First-principles data

- gas-phase oxidative addition Pt(CH3)2(cod) + CH3CH2I → Pt(C2H5)(CH3)2(cod)I, cod: 1,5-cyclooctadiene: PW6B95-D3(BJ)//ωB97X-D3(BJ) (remark: the same calculation in ωB97M-V missed its lab check on activation energies; backside and radical paths weren't searched) Δ‡H at 298 K (singlet PES, referenced to separated reactants) 142.0 kJ mol⁻¹